Calculated properties

HSE06 hybrid DFT predicts that Ir on Si's site in 3C-SiC in F-43m (3C polytype, charge 0, spin 1/2, about Cs symmetry, nucleus: C with 3 Si at 1.87 to 1.91 Å and 1 Ir at 1.99 Å, 1.99 Å from the atom with the most spin, mean of 2 alike) (remark: probably depends on the cell's size) has a carbon-13 contact hyperfine coupling of -0.42 MHz, a ¹³C anisotropic hyperfine parameter b (A∥ = a + 2b) of 5.10 MHz, a net unpaired spin inside the atomic Voronoi polyhedron of 0.054 electrons, an integrated s spin density inside the atomic PAW sphere of 0.001 electrons and a PAW-sphere p spin population of the atom of 0.019 electrons.
r2SCAN on HSE06 geometries gives Be on C's site next to S on C's site in C in Fd-3m (charge -1, spin 1/2, about Cs symmetry, nucleus: C with 3 C at 1.51 to 1.55 Å and 1 S at 1.70 Å, 1.7 Å from the atom with the most spin, mean of 2 alike) (remark: in a test radical the isotropic part was over 25% off the all-electron value) a carbon-13 contact hyperfine coupling of 62.9 MHz and a ¹³C anisotropic hyperfine parameter b (A∥ = a + 2b) of 3.53 MHz.